Calculated properties

formula & system & method & remark & log10(sr) at 300 °C, with sr the reactive sticking coefficient without blocking by the layer \\
\hline
the reaction SiH3N(CH3)2* → N(CH3)2* + SiH3* on Si-terminated C54-TiSi2(111) precovered with 8.8 CH3 per nm² & 1.36 nm² cell & harmonic transition-state theory on RPBE//rev-vdW-DF2 & the barrier may be far too high, as the path may not begin at the reactant's lowest pose; the surface itself rearranges; the layer rearranges into a higher form than its reference, and a lower one may exist; may include a further rebuilding of the surface; the barrier may be far too high, as the top wasn't joined to the reactant; no saddle, as the path falls straight to the products; may be too fast, as any rise to the separated fragments isn't counted & -42.0 \\
reaction MoHCp(CO)3* → MoH(CO)3* + (Cp)* on Mo(110) precovered with 11.4 O per nm² & simulation cell of 1.75 nm² in the surface plane & harmonic transition-state theory on rev-vdW-DF2 & this method missed its lab check on clean surfaces' barriers; the layer has a lower arrangement that the search missed; the barrier may be far too high, as the path may not begin at the reactant's lowest pose; the layer rearranges into a higher form than its reference, and a lower one may exist; DFT didn't follow the whole path; may be too fast, as any rise to the separated fragments isn't counted & -17.8 \\
Si3H8(ads) → SiH3SiHSiH3(ads) + H(ads) on Me-amd-precovered (3.2 nm⁻²) Co/Si-terminated CoSi(100) & 1.56 nm² cell, Me-amd: N,N'-dimethylacetamidinate & harmonic transition-state theory on r2SCAN+rVV10//rev-vdW-DF2 & the same calculation in rev-vdW-DF2 missed its lab check on clean surfaces' barriers; the layer has a lower arrangement that the search missed; the barrier may be far too high, as the path may not begin at the reactant's lowest pose; the slab's lower magnetic state isn't used & -4.5 \\
dissociation of adsorbed SiHCl3 into SiHCl2* and Cl* on Si-terminated WSi2(112) (tetragonal phase) bearing 9.6 CO per nm² & simulation cell of 1.24 nm² in the surface plane & harmonic transition-state theory on RPBE//rev-vdW-DF2 & the layer has a lower arrangement that the search missed; the surface itself rearranges; counts from the reactant's rearranged layer; the top may be too high, as its layer is in a higher form than the reactant's; the search may have missed a lower arrangement of the layer; may include a further rebuilding of the surface; the layer is metastable & -25.5 \\